| compound | case | functional | remark | 2D stiffness coefficient C11 of a single layer [N/m] | 2D stiffness coefficient C12 of a single layer [N/m] |
|---|---|---|---|---|---|
| bilayer of GaSe-type GaInS2 (S-In-Ga-S from the bottom) on GaSe-type GaInS2 (S-Ga-In-S from the bottom) sliding from AbbA BccB to AbbA CaaC stacking | atomic planes listed from the bottom, A/B/C for anions and a/b/c for cations | DFT (LDA) | not checked against measurements | 76.4 | 20.7 |